DFT results

compound & symmetry & method & result \\
\hline
intermetallic Ag2AuGa & No. 62 & r²SCAN & interband ε2 (3 eV) 7.3; interband ε2 (5 eV) 4.2 \\
intermetallic Mg3HfPd12 & No. 123 & r²SCAN & interband ε2 (3 eV) 12; interband ε2 (5 eV) 5.6 \\
intermetallic ErZnTl & No. 194 & r²SCAN & interband ε2 (0.5 eV) 79; interband ε2 (0.75 eV) 48; interband ε2 (1 eV) 20; interband ε2 (1.25 eV) 23; interband ε2 (1.5 eV) 23; interband ε2 (2 eV) 16 \\
intermetallic Ta2Fe & No. 139 & r²SCAN & interband ε2 (0.5 eV) 43; interband ε2 (0.75 eV) 38; interband ε2 (1 eV) 34; interband ε2 (1.25 eV) 39; interband ε2 (1.5 eV) 35; interband ε2 (2 eV) 31 \\
Na2AuSb2 & C2/m & r2SCAN+rVV10 & interband ε2 (0.5 eV) 17; interband ε2 (0.75 eV) 14; interband ε2 (1 eV) 8.8; interband ε2 (1.25 eV) 6.8; interband ε2 (1.5 eV) 6.4; interband ε2 (2 eV) 11 \\
yttrium nickel germanide Y2Ni3Ge & No. 166 & r²SCAN & interband ε2 (3 eV) 13; interband ε2 (5 eV) 6.8 \\
intermetallic Mg3Ag4Zn & No. 139 & r²SCAN & interband ε2 (0.5 eV) 52; interband ε2 (0.75 eV) 21; interband ε2 (1 eV) 7.4; interband ε2 (1.25 eV) 3.8; interband ε2 (1.5 eV) 3.7; interband ε2 (2 eV) 11 \\
MgPtZn2 & Fm-3m & r²SCAN & interband ε2 (0.5 eV) 33; interband ε2 (0.75 eV) 30; interband ε2 (1 eV) 14; interband ε2 (1.25 eV) 6.4; interband ε2 (1.5 eV) 3.8; interband ε2 (2 eV) 1.9 \\
lanthanum yttrium selenide La5Y3Se8 & No. 166 & r2SCAN+rVV10 & interband ε2 (3 eV) 1.4; interband ε2 (5 eV) 6.4 \\
Fe2WSi & P4/mmm & r²SCAN & interband ε2 (3 eV) 16; interband ε2 (5 eV) 12 \\
titanium antimonide Ti8Sb & No. 139 & r²SCAN & interband ε2 (0.5 eV) 66; interband ε2 (0.75 eV) 58; interband ε2 (1 eV) 47; interband ε2 (1.25 eV) 35; interband ε2 (1.5 eV) 31; interband ε2 (2 eV) 18 \\
intermetallic Sc3PdAl12 & No. 123 & r²SCAN & interband ε2 (0.5 eV) 49; interband ε2 (0.75 eV) 38; interband ε2 (1 eV) 38; interband ε2 (1.25 eV) 43; interband ε2 (1.5 eV) 44; interband ε2 (2 eV) 32 \\
intermetallic Sc4Mg3Ru & No. 123 & r²SCAN & interband ε2 (3 eV) 10; interband ε2 (5 eV) 7.1 \\
Ta3NbC2As2 & No. 156 & r²SCAN & interband ε2 (0.5 eV) 14; interband ε2 (0.75 eV) 21; interband ε2 (1 eV) 35; interband ε2 (1.25 eV) 35; interband ε2 (1.5 eV) 27; interband ε2 (2 eV) 22 \\
intermetallic Sc4RuPd2Sn & No. 166 & r²SCAN & interband ε2 (0.5 eV) 112; interband ε2 (0.75 eV) 61; interband ε2 (1 eV) 27; interband ε2 (1.25 eV) 16; interband ε2 (1.5 eV) 11; interband ε2 (2 eV) 10 \\
CaRu2CP & Cmcm & r²SCAN & interband ε2 (3 eV) 17; interband ε2 (5 eV) 7.2 \\